compound; space group; system; theory; remark; lowest phonon scattering resonance frequency (sharp or broad) from phase-shift analysis [THz]
4H-silicon carbide; #186; bromine substitutional on carbon, 4H, hexagonal C site, charge state +3; HSE06 (partly with r2SCAN force constants) + T-matrix; "not checked against measurements; the defect's scattering is probably a little low; a charged defect's resonance can depend on the cell's size; from a small supercell, whose images affect the defect strongly"; 5.1